HfVO4 (space group P2/c) by PBEsol+DMFT => calculated energy gap 0.43 eV
ordered Sn₀.₂₅Si₀.₂₅Ge₀.₅ (space group P3̄m1, no. 164), (101̄0) surface, 3.6 Å film, hydrogen-capped by r2SCAN => calculated energy gap 1.44 eV
Bi2 Ca1 O6 (space group P3̄1m, no. 162) by HSE06 => calculated energy gap 2.81 eV
Bi1 In1 Sn1 (space group F4̄3m, no. 216), (110) surface, 10.3 Å film by r2SCAN => calculated energy gap 0.00 eV
Ga2 Mg3 Pd3 (space group Cmcm, no. 63), (001) surface, 13.1 Å film by HSE12s => calculated energy gap 0.00 eV
scandium chromite (ScCrO₃) (space group Pnma, no. 62), (001) surface, 10.0 Å film by HSE06 (remark: not the ground state) => calculated energy gap 3.52 eV
La1 Mg6 Y1 (space group P4/mmm, no. 123) by HSE06 => calculated energy gap 0.00 eV
ordered In₀.₄Ga₀.₆P₀.₄Sb₀.₆ (space group Cm, no. 8) by HISS+SOC => calculated energy gap 0.83 eV
Mn2 Ti1 V6 (space group C2/m, no. 12), (100) surface, 17.6 Å film by r²SCAN+rVV10 => calculated energy gap 0.00 eV
IrSi (space group P21/c), (010) surface, 15.9 Å film by HISS => calculated energy gap 0.00 eV
Rb5Au3O2 (space group Pbam), (100) surface, 7.3 Å film by HISS => calculated energy gap 2.26 eV
Hg1 Mg1 Tl1 Y1 (space group F4̄3m, no. 216) by r2SCAN => calculated energy gap 0.00 eV